Simulation summary

Q: What does DFT (r2SCAN) give for the bound Cl–vacancy pair, with the vacancy on the Ti site, in TiRu (Pm-3m) (Cl with 8 Ru and 5 Ti neighbors)?
A: The lowest of the three local vibrational mode energies of Cl (host atoms fixed) is 20 meV, the energy quantum of the second-highest of the three localised chlorine vibrations with the host held fixed is 22 meV and the highest of the three localised-mode energies of chlorine (frozen host) is 22 meV.

Task: estimate the DFT (r2SCAN) result for the bound Cl–vacancy pair, with the vacancy on the Si site, in CoSi (cobalt monosilicide) (P213) (Cl with 7 Co and 3 Si neighbors).
Answer: lowest of the three local vibrational mode energies of Cl (host atoms fixed) 30 meV, energy quantum of the second-highest of the three localised chlorine vibrations with the host held fixed 30 meV and highest of the three localised-mode energies of chlorine (frozen host) 36 meV

Q: What does DFT (r2SCAN) give for the bound Cl–vacancy pair, with the vacancy on the Al site, in AlTi2C (P63/mmc) (Cl with 6 Ti and 6 Al neighbors)?
A: The lowest of the three local vibrational mode energies of Cl (host atoms fixed) is 18 meV, the energy quantum of the second-highest of the three localised chlorine vibrations with the host held fixed is 22 meV and the highest of the three localised-mode energies of chlorine (frozen host) is 22 meV.

Task: estimate the DFT (r2SCAN) result for the bound Cl–vacancy pair, with the vacancy on the Mo site, in MoP (molybdenum phosphide) (P-6m2) (Cl with 2 Mo and 6 P neighbors).
Answer: lowest of the three local vibrational mode energies of Cl (host atoms fixed) 32 meV, energy quantum of the second-highest of the three localised chlorine vibrations with the host held fixed 36 meV and highest of the three localised-mode energies of chlorine (frozen host) 48 meV